Computed values

transition-state theory on rev-vdW-DF2//r2SCAN+rVV10 run on clean W(110), reaction HfCl4 → HfCl3* + Cl* at a full inhibitor layer of thiophene (bound by thiophene → C4H4S*; 2.7 per nm²), less one molecule per cell,, 1.48 nm² slab cell, gas phase at 10 Pa (remark: not checked against measurements; an unconfirmed saddle; the product can fall back, so it assumes a further step that takes 1 s; with estimated vibrations) finished: log10 of the net rate per site in s⁻¹ at 150 °C, for this reaction in the absence of competing ones = -5.1, log10 of the net rate per site in s⁻¹ at 250 °C, for this reaction in the absence of competing ones = -4.1, log10 of the net rate per site in s⁻¹ at 350 °C, for this reaction in the absence of competing ones = -3.3
transition-state theory on rev-vdW-DF2//r2SCAN+rVV10 run on amorphous SiO2 with a methylated surface, used as a model of SiOCH, having 2.8 Si-CH3 and 1.4 OH per square nanometer, reaction OctSH → C8H17S* + H* (by S-H scission, opening one of the surface's Si-O bonds; OctSH = 1-octanethiol), 2.90 nm² slab cell, gas phase at 10 Pa (remark: this method missed its lab check on sticking probabilities; one patch of a glass that a learned potential made; the product can fall back, so it assumes a further step that takes 1 s; the slab may have a lower form) finished: log10 of the net rate per site in s⁻¹ at 150 °C, for this reaction in the absence of competing ones = -12.6, log10 of the net rate per site in s⁻¹ at 250 °C, for this reaction in the absence of competing ones = -13.2, log10 of the net rate per site in s⁻¹ at 350 °C, for this reaction in the absence of competing ones = -13.5, log10 of the net rate per site in s⁻¹ at 450 °C, for this reaction in the absence of competing ones = -13.8
transition-state theory on optB88-vdW//r2SCAN+rVV10 run on bare Ru(0001), reaction Hf(OtBu)4 → Hf(OtBu)3* + OtBu* (Hf(OtBu)4 = tetrakis(tert-butoxo)hafnium) at a full inhibitor layer of butanethiol (bound by BuSH → C4H9S* + ½ H2; 5.7 per nm²), 1.57 nm² cell, gas at 10 Pa (remark: not checked against measurements; a surface atom is drawn up, over an unknown barrier; from a constrained structure, not a true saddle; the final products' energy is unknown; with estimated vibrations) finished: log10 of the net rate per site in s⁻¹ at 150 °C, for this reaction in the absence of competing ones = -104.0, log10 of the net rate per site in s⁻¹ at 250 °C, for this reaction in the absence of competing ones = -85.1, log10 of the net rate per site in s⁻¹ at 350 °C, for this reaction in the absence of competing ones = -72.3
transition-state theory on r2SCAN+rVV10 run on Cu2O(100) with 5.6 bridging OH per nm² (a model of copper's native oxide), carrying the product of Mo(CO)6 → Mo(CO)5* + CO, reaction Mo(CO)5* + H2 → Mo(CO)5(H2) (which leaves the surface), 1.43 nm² slab cell, gas phase at 10 Pa (remark: not checked against measurements; a structure isn't fully relaxed; an upper limit; the final products' energy is unknown) finished: log10 of the net rate per site in s⁻¹ at 150 °C, for this reaction in the absence of competing ones = -5.1, log10 of the net rate per site in s⁻¹ at 250 °C, for this reaction in the absence of competing ones = -3.4, log10 of the net rate per site in s⁻¹ at 350 °C, for this reaction in the absence of competing ones = -2.2, log10 of the net rate per site in s⁻¹ at 450 °C, for this reaction in the absence of competing ones = -1.4
transition-state theory on r2SCAN+rVV10 run on bare Cu(111), reaction WCl5 → WCl4* + Cl*, 0.88 nm² cell, gas at 10 Pa (remark: this method missed its lab check on sticking probabilities; the product can fall back, so it assumes a further step that takes 1 s) finished: log10 of the net rate per site in s⁻¹ at 150 °C, for this reaction in the absence of competing ones = 2.9, log10 of the net rate per site in s⁻¹ at 250 °C, for this reaction in the absence of competing ones = 2.4, log10 of the net rate per site in s⁻¹ at 350 °C, for this reaction in the absence of competing ones = 2.0, log10 of the net rate per site in s⁻¹ at 450 °C, for this reaction in the absence of competing ones = 1.8
transition-state theory on rev-vdW-DF2//r2SCAN+rVV10 run on a-Si3N4 with 4.3 NH2/nm² and 4.3 NH/nm², reaction [C4H7O2]* + MoO2Cl2 → Cl* + [C4H7O2]MoO2Cl at a full inhibitor layer of butanoic acid (bound by nPrCOOH + NH2* → C4H7O2* + NH3; 4.3 per nm²), 1.16 nm² slab cell, gas phase at 10 Pa (remark: not checked against measurements; a higher saddle may lie on the way; from a constrained structure, not a true saddle; its edge-sharing tetrahedra may be unusually reactive; one patch of a glass that a learned potential made; other bonds change too; the slab has a lower form; the true top may be higher; with estimated vibrations) finished: log10 of the net rate per site in s⁻¹ at 250 °C, for this reaction in the absence of competing ones = -24.5, log10 of the net rate per site in s⁻¹ at 400 °C, for this reaction in the absence of competing ones = -19.1, log10 of the net rate per site in s⁻¹ at 550 °C, for this reaction in the absence of competing ones = -15.7
transition-state theory on HSE06-D3(BJ)//r2SCAN+rVV10 run on amorphous WO3 with 4.1 OH/nm² (model of the native oxide on W), reaction Ru(EtCp)2 → C14H17Ru* + H* (by C-H scission; Ru(EtCp)2 = bis(ethylcyclopentadienyl)ruthenium), 1.46 nm² slab cell, gas phase at 10 Pa (remark: r2SCAN+rVV10 missed its lab check on sticking probabilities; a by-product's leaving isn't counted; a higher saddle may lie on the way; an unconfirmed saddle; an upper limit; its electronic state is in doubt; one patch of a glass that a learned potential made; the product can fall back, so it assumes a further step that takes 1 s; with estimated vibrations) finished: log10 of the net rate per site in s⁻¹ at 150 °C, for this reaction in the absence of competing ones = -16.4, log10 of the net rate per site in s⁻¹ at 250 °C, for this reaction in the absence of competing ones = -15.8, log10 of the net rate per site in s⁻¹ at 350 °C, for this reaction in the absence of competing ones = -15.6, log10 of the net rate per site in s⁻¹ at 450 °C, for this reaction in the absence of competing ones = -15.4
transition-state theory on r2SCAN+rVV10 run on amorphous Al2O3 with 7.2 OH per nm², reaction O-H* + PH2(tBu) → O-PH(tBu)* + H2 (PH2(tBu) = (tert-butyl)phosphine), 1.11 nm² cell, gas at 10 Pa (remark: this method missed its lab check on sticking probabilities; a lower path may exist; one patch of a glass that a learned potential made; the slab has a lower form; with estimated vibrations) finished: log10 of the net rate per site in s⁻¹ at 150 °C, for this reaction in the absence of competing ones = -19.7, log10 of the net rate per site in s⁻¹ at 250 °C, for this reaction in the absence of competing ones = -16.2, log10 of the net rate per site in s⁻¹ at 350 °C, for this reaction in the absence of competing ones = -13.8, log10 of the net rate per site in s⁻¹ at 450 °C, for this reaction in the absence of competing ones = -12.1